Calculated properties

[transition-state theory on rev-vdW-DF2//r2SCAN+rVV10] dimerized Si0.5Ge0.5(100)-(2×1) with all dimer atoms singly capped by hydrogen, etch step (*GeH)(*Si)2Si(OH) + H2O(g) → (*GeH)(*Si)Si(OH)2 + *SiH (H2O breaking the Si-Si back bond), scission of the 2.36 Å bond at the Si center initially coordinated by one O (1.66 Å), two Si (2.35, 2.36 Å) and one Ge (2.47 Å), 1.22 nm² cell (remark: r2SCAN+rVV10 missed its lab check on barriers; one random arrangement of the alloy): log10 of the rate of crossing the barrier in s⁻¹ (from the gas at 1 Torr, per free site, 25 °C) = -15.8, log10 of the rate of crossing the barrier in s⁻¹ (from the gas at 1 Torr, per free site, 250 °C) = -8.3, log10 of the rate of crossing the barrier in s⁻¹ (from the gas at 1 Torr, per free site, 600 °C) = -4.1, log10 of the rate constant of crossing the barrier in s⁻¹ (from the adsorbed state, 25 °C) = -13.2, log10 of the rate constant of crossing the barrier in s⁻¹ (from the adsorbed state, 250 °C) = -2.8, log10 of the rate constant of crossing the barrier in s⁻¹ (from the adsorbed state, 600 °C) = 2.8
[transition-state theory on RPBE//r2SCAN+rVV10] TiN(111), with a full layer of O in the places of the next N, and H on one O in three, reaction O-H* + WF6 → O-WF5* + HF (first ligand exchange), slab model with a 0.93 nm² lateral cell (remark: r2SCAN+rVV10 missed its lab check on barriers): log10 of the rate of crossing the barrier in s⁻¹ (from the gas at 1 Torr, per free site, 100 °C) = -13.4, log10 of the rate of crossing the barrier in s⁻¹ (from the gas at 1 Torr, per free site, 200 °C) = -10.3, log10 of the rate of crossing the barrier in s⁻¹ (from the gas at 1 Torr, per free site, 300 °C) = -8.2, log10 of the rate of crossing the barrier in s⁻¹ (from the gas at 1 Torr, per free site, 400 °C) = -6.7, log10 of the rate constant of crossing the barrier in s⁻¹ (from the adsorbed state, 100 °C) = -5.5, log10 of the rate constant of crossing the barrier in s⁻¹ (from the adsorbed state, 200 °C) = -1.9
[transition-state theory on RPBE//r2SCAN+rVV10] Br-terminated Si(100)-(2×1) (one Br per dimer atom), etch step (*Si)2SiBr2 + HF(g) → (*Si)SiBr2F + *SiH (HF breaking the Si-Si back bond; once the site has reacted with 1 Br2), simulation box with 1.18 nm² in-plane area (remark: r2SCAN+rVV10 missed its lab check on barriers; includes the strain of a crowded layer; one ligand starts as a bridge to another atom): log10 of the rate of crossing the barrier in s⁻¹ (from the gas at 1 Torr, per free site, 25 °C) = -30.8, log10 of the rate of crossing the barrier in s⁻¹ (from the gas at 1 Torr, per free site, 250 °C) = -16.6, log10 of the rate of crossing the barrier in s⁻¹ (from the gas at 1 Torr, per free site, 600 °C) = -8.9
[transition-state theory on r2SCAN+rVV10] Ge(111) whose top-layer Ge atoms each carry one H, etch step (*Ge)3GeBr + HCl(g) → (*Ge)2GeBrCl + *GeH (HCl breaking the Ge-Ge back bond), periodic surface cell, 1.25 nm² in area (remark: this method missed its lab check on barriers): log10 of the rate of crossing the barrier in s⁻¹ (from the gas at 1 Torr, per free site, 25 °C) = -27.8, log10 of the rate of crossing the barrier in s⁻¹ (from the gas at 1 Torr, per free site, 250 °C) = -14.6, log10 of the rate of crossing the barrier in s⁻¹ (from the gas at 1 Torr, per free site, 600 °C) = -7.5, log10 of the rate constant of crossing the barrier in s⁻¹ (from the adsorbed state, 25 °C) = -21.8, log10 of the rate constant of crossing the barrier in s⁻¹ (from the adsorbed state, 250 °C) = -7.4
[transition-state theory on RPBE//r2SCAN+rVV10] α-quartz SiO2(0001) with 9.7 geminal silanols per nm², reaction O-H* + AlMe3 → O-AlMe2* + CH4 (first ligand exchange), 1.44 nm² cell (remark: r2SCAN+rVV10 missed its lab check on barriers): log10 of the rate of crossing the barrier in s⁻¹ (from the gas at 1 Torr, per free site, 100 °C) = -7.0, log10 of the rate of crossing the barrier in s⁻¹ (from the gas at 1 Torr, per free site, 200 °C) = -5.7, log10 of the rate of crossing the barrier in s⁻¹ (from the gas at 1 Torr, per free site, 300 °C) = -4.9, log10 of the rate of crossing the barrier in s⁻¹ (from the gas at 1 Torr, per free site, 400 °C) = -4.3
[transition-state theory on RPBE//r2SCAN+rVV10] otherwise clean GaN(10-10) surface with a lone In atom in the nearest same-kind top site that isn't bonded to the site, reaction NH3(g) + CH3* → NH2* + CH4(g) (exchange with a surface group; the molecule's H atom bonds to the surface group's C atom, and the rest of the molecule stays on the surface) at a surface Ga atom, adjacent N-H group, surface supercell of 1.32 nm² (remark: not checked against measurements; a higher saddle may lie on the way; the barrier may be largely the molecule's release from another site; the saddle may be that of another motion; this method's largest rise lies between other states): log10 of the rate of crossing the barrier in s⁻¹ (from the gas at 1 Torr, per free site, 700 °C) = 1.7, log10 of the rate of crossing the barrier in s⁻¹ (from the gas at 1 Torr, per free site, 900 °C) = 2.0, log10 of the rate of crossing the barrier in s⁻¹ (from the gas at 1 Torr, per free site, 1100 °C) = 2.2, log10 of the rate constant of crossing the barrier in s⁻¹ (from the adsorbed state, 700 °C) = 8.6, log10 of the rate constant of crossing the barrier in s⁻¹ (from the adsorbed state, 900 °C) = 9.7, log10 of the rate constant of crossing the barrier in s⁻¹ (from the adsorbed state, 1100 °C) = 10.4
[transition-state theory on rev-vdW-DF2//r2SCAN+rVV10] 4H-SiC(000-1) with single-bilayer steps and hydrogen passivation everywhere but the reaction site, reaction H(g) + F* → HF(g) (abstraction by a radical) at a surface Si atom at a step's edge, adjacent Si-H group, surface supercell of 2.62 nm² (remark: r2SCAN+rVV10 missed its lab check on barriers): log10 of the rate of crossing the barrier in s⁻¹ (from the gas at 1 Torr, per free site, 1100 °C) = 1.8, log10 of the rate of crossing the barrier in s⁻¹ (from the gas at 1 Torr, per free site, 1350 °C) = 2.5, log10 of the rate of crossing the barrier in s⁻¹ (from the gas at 1 Torr, per free site, 1600 °C) = 3.0
[transition-state theory on RPBE//r2SCAN+rVV10] clean aluminum (111) surface, reaction GeH4 → GeH3* + H* (dissociative adsorption), slab model with a 1.10 nm² lateral cell (remark: r2SCAN+rVV10 missed its lab check on barriers): log10 of the rate of crossing the barrier in s⁻¹ (from the gas at 1 Torr, per free site, 100 °C) = -7.6, log10 of the rate of crossing the barrier in s⁻¹ (from the gas at 1 Torr, per free site, 200 °C) = -5.2, log10 of the rate of crossing the barrier in s⁻¹ (from the gas at 1 Torr, per free site, 300 °C) = -3.6, log10 of the rate of crossing the barrier in s⁻¹ (from the gas at 1 Torr, per free site, 400 °C) = -2.5